Computed values

La3B2 in P-31m, no. 162 by r2SCAN → volume per atom 26.1 Å³/atom
Fe8Ti3O16 in P-1, no. 2 by r2SCAN+U → K0 123 GPa